r2SCAN meta-GGA gives Hf1 Mg1 Sn1 Zn1 in Pmmm, #47 a bulk modulus of 88 GPa.

r2SCAN meta-GGA predicts that Mg1 Pt2 Zr2 in P4/mbm, #127 has a mean Bader charge (Mg) of 1.36 e, a mean Bader charge (Zr) of 1.65 e and a mean Bader charge (Pt) of -2.33 e.

r2SCAN meta-GGA gives Er in P63/mmc a mean interband ε2 from 800 to 2500 nm of 23.

r2SCAN+rVV10 predicts that Ga1 Sb3 Sr3 in P21/c, #14 has a formation energy of -1.06 eV per atom.

r2SCAN meta-GGA predicts that La2Al3Ge in P-6m2 has a volume of 24.7 Å³ per atom.

r2SCAN meta-GGA predicts that Cu1 Mn1 Zr6 in I4/mmm, #139 has a log moment slope with log volume of 1.42 and a hydrostatic bulk modulus of 95.0 GPa.

r2SCAN meta-GGA gives Al5 Ir6 Mg1 in Immm, #71 a states at the Fermi level of 0.10 per eV per atom.

r2SCAN+U+rVV10 predicts that Cl5 Cu1 Pb1 Rb1 in C2/c, #15 has a band centre from the valence band top (filled shells, Cu 3d) of -3.71 eV, an electrons per atom (filled shells, Cl 3p) of 5.6 and a band centre from the valence band top (filled shells, Cl 3p) of -1.99 eV.

r2SCAN meta-GGA predicts that O4 Sb1 Sc1 in P21/c, #14 has a nearest neighbours (Sb–O) of 1.95 Å and a nearest neighbours (Sc–O) of 2.09 Å.

r2SCAN+rVV10 predicts that F7 I1 Xe1 in I4/m, #87 has a volume of 16.5 Å³ per atom.

r2SCAN meta-GGA gives Ag2 O6 Sn1 Te1 in C2/m, #12 a volume of 12.0 Å³ per atom.

r2SCAN meta-GGA predicts that ordered Hf0.25Zr0.75P in Pm-3m, #221 has a plasma frequency of 6.56 eV, a rms Fermi velocity of 8.19 ×10⁵ m/s and a resistivity times mean free path of 9.71 ×10⁻¹⁶ Ω m².